| Crystal | Case | Functional | Remark | Ga-P distance (bond to the leaving group) [Å] | Magnitude of the imaginary frequency [cm-1] | Ga-Br distance (forming bond) [Å] | Angle between the forming bond and the bond to the leaving group [degrees] |
|---|---|---|---|---|---|---|---|
| third transition state in the aqueous oxidation of the Ga-P bond of Ga(OH)2(H2O)-PH2 (a cluster model of GaP) by Br2 | 3 further explicit waters, etchant at 1 mol/L, multistep oxidation; at this point: Ga-Br forms and P-Br breaks | B3LYP-D4/C-PCM | the vibrations don't confirm a saddle | 2.418 | 23 | 3.088 | 60 |